First-principles data

Formula & Symmetry & Method & Result \\
\hline
Co$_{3}$Ni & Pm$\bar{3}$m & r2SCAN & magnetic moment per atom 1.57 μ_B/atom \\
Sb2CrO2Te3 & I4/mmm & AM05 & calculated E$_{g}$ 0.00 eV \\